First-principles data

A neutral aluminum antisite on the rhodium site in hexagonal AlRh₃ [P6₃/mmc] (24-atom cell) was studied in SCAN, where its density of states within about 0.4 eV of the Fermi level equals 0.837 states/eV per atom.